Calculated properties

La2MgNi2 [P4/mbm], Ni 2p core electrons, reference: NiAl, in space group 221 by r²SCAN -> Fermi-level-referenced binding energy (BE) 852.18 eV, XPS chemical shift -0.62 eV, initial-state BE shift -0.54 eV, core-level shift due to final-state effects -0.08 eV